r2SCAN gives Sr3MgCu3 (space group Cmcm) an elastic constant (C11) of 52.1 GPa, an elastic constant (C12) of 26.0 GPa, an elastic constant (C13) of 26.9 GPa, an elastic constant (C22) of 41.6 GPa, an elastic constant (C23) of 21.2 GPa and an elastic constant (C33) of 48.7 GPa.
r2SCAN predicts that Tl2Zn(H2P2O7)2·2H2O (space group P-1) has an elastic constant (C24) of 3.1 GPa, an elastic constant (C25) of 2.2 GPa, an elastic constant (C26) of -2.0 GPa, an elastic constant (C34) of 5.3 GPa, an elastic constant (C35) of 3.6 GPa and an elastic constant (C36) of 0.2 GPa.
r2SCAN+rVV10 gives Cd3PCl3 (space group P-3m1) an elastic constant (C11) of 60.1 GPa, an elastic constant (C12) of 34.4 GPa, an elastic constant (C13) of 32.0 GPa, an elastic constant (C33) of 58.4 GPa, an elastic constant (C44) of 13.5 GPa and an elastic constant (C14) of -1.4 GPa.
r2SCAN predicts that IrAuSn2 (space group P-3m1) has an elastic constant (C11) of 163 GPa, an elastic constant (C12) of 109 GPa, an elastic constant (C13) of 74.1 GPa, an elastic constant (C33) of 275 GPa, an elastic constant (C44) of 41.5 GPa and an elastic constant (C14) of 6.6 GPa.
r2SCAN predicts that TiGa2 (space group Cmmm) has an elastic constant (C11) of 215 GPa, an elastic constant (C12) of 62.6 GPa, an elastic constant (C13) of 76.8 GPa, an elastic constant (C22) of 198 GPa, an elastic constant (C23) of 72.4 GPa and an elastic constant (C33) of 204 GPa.
r2SCAN+rVV10 predicts that C8H8Cu3Na2O16 (space group P-1) has an elastic constant (C45) of 0.4 GPa, an elastic constant (C46) of 2.1 GPa and an elastic constant (C56) of 0.5 GPa.
r2SCAN gives PtAg5Au4 (space group P4/mmm) an elastic constant (C11) of 199 GPa, an elastic constant (C12) of 95.0 GPa, an elastic constant (C13) of 119 GPa, an elastic constant (C33) of 161 GPa, an elastic constant (C44) of 41.0 GPa and an elastic constant (C66) of 16.3 GPa.
r2SCAN predicts that CuGe2As3 (space group Imm2) has an elastic constant (C11) of 129 GPa, an elastic constant (C12) of 29.1 GPa, an elastic constant (C13) of 55.3 GPa, an elastic constant (C22) of 140 GPa, an elastic constant (C23) of 49.8 GPa and an elastic constant (C33) of 110 GPa.
r2SCAN+U predicts that Ca8Fe5W3O24 (space group P-1) has an elastic constant (C24) of -0.8 GPa, an elastic constant (C25) of -1.3 GPa, an elastic constant (C26) of -2.0 GPa, an elastic constant (C34) of 1.5 GPa, an elastic constant (C35) of 4.9 GPa and an elastic constant (C36) of -2.0 GPa.
r2SCAN predicts that Ca2HfTiN4 (space group P2/m) has an elastic constant (C44) of 130 GPa, an elastic constant (C55) of 131 GPa, an elastic constant (C66) of 146 GPa, an elastic constant (C15) of -7.5 GPa, an elastic constant (C25) of 6.6 GPa and an elastic constant (C35) of -0.3 GPa.
r2SCAN predicts that NaScS2 (space group R-3m) has an elastic constant (C11) of 128 GPa, an elastic constant (C12) of 32.3 GPa, an elastic constant (C13) of 27.8 GPa, an elastic constant (C33) of 88.7 GPa, an elastic constant (C44) of 33.2 GPa and an elastic constant (C14) of 7.1 GPa.
r2SCAN predicts that Ca2LaNbO6 (space group Pc) has an elastic constant (C44) of 74.1 GPa, an elastic constant (C55) of 63.5 GPa, an elastic constant (C66) of 67.5 GPa, an elastic constant (C15) of 0.4 GPa, an elastic constant (C25) of -16.4 GPa and an elastic constant (C35) of 16.7 GPa.
r2SCAN+U predicts that C16H12K2N4O22U (space group P-1) has an elastic constant (C24) of -1.3 GPa, an elastic constant (C25) of -0.1 GPa, an elastic constant (C26) of -11.4 GPa, an elastic constant (C34) of -4.1 GPa, an elastic constant (C35) of -9.0 GPa and an elastic constant (C36) of -2.8 GPa.
r2SCAN predicts that RhSi3P3 (space group P21) has an elastic constant (C46) of -2.2 GPa.
r2SCAN gives La2Nb2N3 (space group C2/m) an elastic constant (C46) of -2.0 GPa.
r2SCAN predicts that ScTi2 (space group Cmcm) has an elastic constant (C44) of 40.7 GPa, an elastic constant (C55) of 48.1 GPa and an elastic constant (C66) of 39.4 GPa.